r²SCAN gives non-polar orthorhombic (Pbcn) HfO2 with Y on 6.25% of the cation sites and compensating vacancies on 1.56% of the O sites, with the dopants filling adjacent cation planes in turn, normal to the polar phase's c axis (Hf₃₀Y₂O₆₃ supercell, cell shape and volume relaxed to zero stress) (remark: not checked against measurements) a computed band gap (counting any defect levels) of 4.11 eV.
HSE06 on r²SCAN+rVV10 geometries predicts that a single H-MoTe₂ sheet on a polar single sheet of Ga₂Te₃ in the α-In₂Se₃ structure type (2×2 on √3×√3 cells, rotated by 30°, the polar layer strained to fit, the polar layer's dipole away from H-MoTe2, which lies on its sixfold side) (remark: not checked against measurements) has a computed band gap of 0.45 eV.
HSE06 on r²SCAN+rVV10 geometries predicts that wurtzite-type AlN with yttrium on 8.33% of the cation sites, filling adjoining basal planes sequentially (no applied stress, Al₄₄Y₄N₄₈ supercell, polarity inversion in 48 f.u. via the lowest-energy unconstrained route found) has a computed band gap (at the transition state) of 4.08 eV.
HSE06 on r²SCAN+rVV10 geometries gives HfO₂ (polar orthorhombic Pca2₁) doped with Gd on 6.25% of the cation sublattice and charge-balanced by vacancies on 1.56% of O sites (+1% biaxial strain relative to the polar phase's (001) plane, lowest-energy orientation for this phase, one Hf₃₀Gd₂O₆₃ SQS cell) (remark: not checked against measurements; 4f levels left out) a computed band gap (counting any defect levels) of 4.94 eV.
r²SCAN+rVV10 predicts that cation-anion co-doped bulk Al₀.₇₅Sc₀.₂₅N in the graphite-like hexagonal phase (sheets held planar, Hf replacing 2.08% of cations and C replacing 2.08% of anions) (fully relaxed Al₃₅Sc₁₂HfCN₄₇ supercell, one special quasi-random structure) (remark: the same calculation in HSE06 missed its lab check) has a computed band gap (counting any defect levels) of 2.05 eV.
HSE06 on r²SCAN+rVV10 geometries gives an SnS-type monolayer of SnSiSe2 (Si and Se above, Sn and Se below) (relaxed from a polar start) (remark: not checked against measurements; another form is lower than the polar one) a computed band gap of 1.35 eV.
HSE06 on r²SCAN+rVV10 geometries gives magnesium and titanium co-doped zinc blende Al₀.₇₅Sc₀.₂₅N, 8.33 at.% Mg and 8.33 at.% Ti on the cation sublattice (fully relaxed Al₂₈Sc₁₂Ti₄Mg₄N₄₈ supercell, one special quasi-random structure) (remark: this method missed its lab check) a computed band gap (counting any defect levels) of 3.17 eV.
HSE06 on r²SCAN+rVV10 geometries gives wurtzite Al0.67Sc0.33N with Zn on 4.17% of the cation sites and Hf on 4.17% of the cation sites (stress-free, one quasi-random Al28Sc16Hf2Zn2N48 cell, uniform polarization reversal through the layered hexagonal structure) a computed band gap (at the transition state) of 2.72 eV.
HSE06 on r²SCAN+rVV10 geometries predicts that a bilayer of WSSe (Se-W-S from the bottom) on WSSe (S-W-Se from the bottom) in AbA BcB stacking (under a vertical pressure of 1 GPa, sites lettered from the bottom, anions in capitals) (remark: not checked against measurements) has a computed band gap of 1.96 eV.
HSE gives yttrium and molybdenum co-doped tetragonal-phase ZrO₂ (P42/nmc), at 6.25% and 3.12% of cation sites, respectively (fully relaxed Zr₂₉Y₂MoO₆₄ supercell, one special quasi-random structure) (remark: not checked against measurements) a computed band gap (counting any defect levels) of 4.03 eV.
GGA-PBEsol gives magnesium and tungsten co-doped zinc blende AlN, 37.5 at.% Mg and 12.5 at.% W on the cation sublattice (fully relaxed Al₂₄Mg₁₈W₆N₄₈ supercell, one special quasi-random structure) (remark: the same calculation in HSE06 missed its lab check) a computed band gap (counting any defect levels) of 0.68 eV.
r²SCAN predicts that polar orthorhombic (Pca21) ZrO₂ with Mg on 6.25% of the cation sites and W on 6.25% of the cation sites (fully relaxed Zr₂₈Mg₂W₂O₆₄ supercell, one special quasi-random structure) (remark: not checked against measurements) has a computed band gap (counting any defect levels) of 3.01 eV.
HSE06 on r²SCAN+rVV10 geometries predicts that a periodic (101) heterostructure of rutile-structured TiO₂ and ZrO₂ ((m, n) = (3, 1) cation layers, stress σ = 0, space group P21/c) (remark: not checked against measurements; the rutile cell can't hold a distortion that may lower it) has a computed band gap of 3.60 eV.
GGA-PBEsol predicts that vacancy-compensated Lu-doped Hf₀.₅Zr₀.₅O₂ in the antipolar Pbca structure, 6.25% Lu on cation sites, 1.56% V_O on O sites (+2% biaxial strain relative to the polar phase's (111) plane, lowest-energy orientation for this phase, one Hf₁₅Zr₁₅Lu₂O₆₃ SQS cell) (remark: not checked against measurements) has a computed band gap (counting any defect levels) of 3.62 eV.
rev-vdW-DF2 with spin-orbit coupling gives a parallel bilayer of GaSe-type AlTe in AbbA BccB stacking (bottom-up stacking notation, uppercase anions) (remark: not checked against measurements) a computed band gap of 1.32 eV.
HSE06 on r²SCAN+rVV10 geometries gives Al/H co-substituted polar orthorhombic Hf₀.₅Zr₀.₅O₂, Al at 6.25% of the cation sublattice and H at 3.12% of the anion sublattice (zero external stress, single Hf₁₅Zr₁₅Al₂O₆₂H₂ SQS cell, lowest-lying free (unconstrained) switching path found, 32-f.u. cell) a computed band gap (at the transition state) of 5.55 eV.
HSE06 on r²SCAN+rVV10 geometries gives Mg-doped, O-deficient Pca2_1 ZrO₂ with Mg on 3.12% of cation sites and O vacancies on 1.56% (charge-compensating) plus 1.56% (uncompensated) of the O sites (fully relaxed Zr₃₁MgO₆₂ supercell, one special quasi-random structure) (remark: not checked against measurements) a computed band gap (counting any defect levels) of 2.40 eV.
HSE06 on r²SCAN+rVV10 geometries predicts that a bilayer of GaSe-type Ga2SSe (Se-Ga-Ga-S from the bottom) on PtSe2 in AbC AccA stacking (site order bottom to top, uppercase = anion, coherently strained layers) (remark: not checked against measurements) has a computed band gap of 1.88 eV.
HSE06 on r²SCAN+rVV10 geometries predicts that wurtzite AlN with Be on 8.33% of the cation sites and Ge on 8.33% of the cation sites (stress-free, one quasi-random Al40Be4Ge4N48 cell) (remark: this method missed its lab check) has a computed band gap (counting any defect levels) of 4.71 eV.
r²SCAN predicts that vacancy-compensated Al-doped HfO₂ in the antipolar Pbca structure, 12.5% Al on cation sites, 3.12% V_O on O sites (0% biaxial strain relative to the polar phase's (001) plane, lowest-energy orientation for this phase, one Hf₂₈Al₄O₆₂ SQS cell) (remark: not checked against measurements) has a computed band gap (counting any defect levels) of 4.45 eV.
HSE06 on r²SCAN+rVV10 geometries gives wurtzite-structure BeO with 8.33% of its cation sites occupied by Mg (zero pressure, single Be₄₄Mg₄O₄₈ SQS realization, uniform (no nucleation or domain walls) switching through the layered hexagonal structure) a computed band gap (at the transition state) of 7.44 eV.
GGA-PBEsol gives polar orthorhombic (Pca21) Hf0.5Zr0.5O2 with Ti on 12.5% of the cation sites ((001) film at -2% biaxial strain, one quasi-random Hf14Zr14Ti4O64 cell) (remark: not checked against measurements) a computed band gap (counting any defect levels) of 2.99 eV.
HSE06 on r²SCAN+rVV10 geometries gives polar orthorhombic (Pca21) ZrO₂ with Si on 3.12% of the cation sites and Sn on 3.12% of the cation sites (zero external stress, single Zr₃₀SiSnO₆₄ SQS cell, lowest-lying free (unconstrained) switching path found, 32-f.u. cell) a computed band gap (at the transition state) of 5.38 eV.
GGA-PBEsol gives cubic rocksalt (B1) AlN with 4.17% iron substitution on the cation sublattice (fully relaxed Al₄₆Fe₂N₄₈ supercell, one special quasi-random structure) (remark: the same calculation in HSE06 missed its lab check; a structure wasn't relaxed in its final electronic state) a computed band gap (counting any defect levels) of 0.11 eV.